Calculated properties

r²SCAN+U run on F₆MoV [#225] finished: relative volume change on filling with potassium = 10.6 %, average potassium insertion voltage = 2.72 V, average binding energy of interstitial K = 2.72 eV atom⁻¹, E_hull of the K-filled phase (that phase excluded from the hull) = 31 meV per atom, magnitude of ΔV per incorporated K atom = 13.4 Å^3